DFT results

[r²SCAN+rVV10] layered hexagonal (held flat) AlN with Be on 12.5% of the cation sites and Hf on 12.5% of the cation sites, stress-free, one quasi-random Al36Be6Hf6N48 cell (remark: not checked against measurements): total energy relative to the wurtzite structure = 167.3 meV per formula unit
[DFT (r2SCAN)] zinc blende ZnS with Mg on 8.33% of the cation sites, stress-free, one quasi-random Zn44Mg4S48 cell (remark: not checked against measurements): total energy relative to the wurtzite structure = -3.8 meV per formula unit
[r²SCAN+rVV10] dysprosium-doped AlN, rocksalt phase, doping level 25% of cation sites, 0 GPa, Al36Dy12N48 quasirandom supercell, single configuration (remark: this method missed its lab check): total energy relative to the wurtzite structure = 368.0 meV per formula unit
[DFT (LDA)] calcium-doped zinc blende Zn0.67Mg0.33O, 4.17 at.% on the cation sublattice, 0 GPa, Zn30Mg16Ca2O48 quasirandom supercell, single configuration (remark: not checked against measurements): total energy relative to the wurtzite structure = 26.0 meV per formula unit
[DFT (r2SCAN)] (In, Y) co-doped layered hexagonal AlN with 4.17% In and 4.17% Y on the cation sites, layers held flat, 0 GPa, Al44In2Y2N48 quasirandom supercell, single configuration (remark: not checked against measurements): total energy relative to the wurtzite structure = 248.8 meV per formula unit